At the PBEsol level, the (110) facet of cubic FeCo in Pm$\bar{3}$m, No. 221 (5.9 Å slab) shows a net magnetic moment μ of 2.2 μB/atom.
At the SCAN level, cubic Ga$_{15}$ZnPt$_8$Li$_8$ in F$\bar{4}$3m, No. 216 shows a N(E) within ~0.4 eV of E$_F$ of 0.227 states/eV per atom.
According to PBE+D3(BJ), a 2D slab of 1T-HfS$_2$ (5-layer) has a cleavage energy of 0.4 J/m².
At the PET-MAD-S 1.6 (machine-learned potential) level, orthorhombic MoW$_2$S$_3$O$_6$ in Cmmm, No. 65 (remark: doubtful: the cell and its end members may not have kept one structure) shows a mixing energy relative to W$_2$MoO$_9$ and W$_2$MoS$_9$ in the Cmmm structure of 224.2 meV per atom.